Crystal & Symmetry & Case & Method & Result \\
\hline
B2 TiRu & Pm-3m & Cu substituting for Ti, 12.5% Cu & DFT-r2SCAN & lattice constant a 3.050 Å; mean distance from the doped site to its 8 nearest neighbours 2.655 Å; change in volume per atom -1.586 % \\
cubic Co$_7$Ti$_4$Ge$_6$ & Im-3m, #229 & - & r2SCAN-L & density of states within about 0.4 eV of the Fermi level 0.787 states/eV per atom \\